Calculated properties

* ZnAl2O4 (111)/ScAlN2 (100) [wurtzite (11-20)] heterojunction: r²SCAN+rVV10 with HSE06 band edges valence band offset of ZnAl2O4 with respect to ScAlN2 -2.44 eV, conduction band offset of ZnAl2O4 with respect to ScAlN2 -0.613 eV
* MgGeAs2 (001)/YCuS2 (100) heterojunction: r²SCAN+rVV10 with HSE06 band edges valence band offset of MgGeAs2 with respect to YCuS2 0.785 eV, conduction band offset of MgGeAs2 with respect to YCuS2 -0.353 eV
* ZnGa2Se4 (100)/AlInN2 (100) [wurtzite (11-20)] heterojunction: r²SCAN+rVV10 with HSE06 band edges valence band offset of ZnGa2Se4 with respect to AlInN2 -0.457 eV, conduction band offset of ZnGa2Se4 with respect to AlInN2 -0.544 eV
* RuSi (110)/YPtSb (110) heterojunction: r²SCAN+rVV10 with HSE06 band edges valence band offset of RuSi with respect to YPtSb -0.0869 eV, conduction band offset of RuSi with respect to YPtSb -0.0330 eV